DFT results

| formula | space group | theory | remark | energy of mixing ΔE_mix (reference states: Au3Cu2 and Ag3Cu2, both in space group C2/m) [meV per atom] |
|---|---|---|---|---|
| Ag2AuCu2 | Cm | rev-vdW-DF2 | doubtful: it includes the strain energy of another functional's geometry | -22.23 |